{"compound": "hexagonal Cr7C3", "space_group": "No. 186", "system": "partner: Zn(0001)", "method": "r²SCAN", "work of adhesion to Zn(0001) by r2SCAN [J/m²]": 2.49, "wetting ratio with Zn(0001) by r2SCAN": 3.20}
{"compound": "W7C3", "space_group": "P63", "system": "partner: Zn(0001), face: (0 0 1)", "method": "r²SCAN", "work of adhesion to Zn(0001) by r2SCAN [J/m²]": 2.88, "wetting ratio with Zn(0001) by r2SCAN": 3.69}